Computed values

With HSE06+BSE, we obtain for stillwellite-type PbBPO5 a binding energy of the lowest direct exciton of 0.794 eV, an energy of the lowest bright exciton of 5.447 eV and a refractive index at 589 nm with excitons of 1.960.
Calculations on YMn3Ga9 in C2/m with DFT (r2SCAN) yield a density of states within about 0.4 eV of the Fermi level of 0.427 states/eV per atom, a spin polarisation near the Fermi level of -26.18 % and a largest spin moment on one atom of 3.255 μB.
Calculations on MgCdCu3Al in P6_3mc, no. 186 with DFT (r2SCAN) yield a volume of 14.6 Å³ per atom.
With DFT (LDA), we obtain for LiBi4Nb3O14 in C2/c, no. 15 (applied [001]–[010] shear of +4.5%) a hole mass (harmonic mean over directions) of 1.290 m_e.
Calculations on Ta2MoGe2Si4 in C2, no. 5 (at 12 GPa) with DFT-PBEsol yield a volume of 13.7 Å³ per atom.
Calculations on Ta6FeAl2 in P-62m (on the lattice of Zr6FeAl2) with SOGGA yield a density of states within about 0.2 eV of the Fermi level of 0.777 states/eV per atom.
Calculations on CaLi2Ga in Fm-3m with PET-OMAD-S (machine-learned potential) yield a shear modulus (Hill average) of 12.14 GPa, a Young's modulus (Hill average) of 32.09 GPa, a Poisson's ratio (Hill average) of 0.322, a longitudinal speed of sound in a polycrystal of 4.161 km/s, a transverse speed of sound in a polycrystal of 2.131 km/s and an elastic Debye temperature of 265.4 K.
With LAK, we obtain for Pb7Si2C3 in P3m1, no. 156 a reflectance at 589 nm of 54.08 %, a refractive index at 589 nm of 2.219, an extinction coefficient at 589 nm of 2.994, a refractive index at 193 nm of 1.283 and an extinction coefficient at 193 nm of 1.717.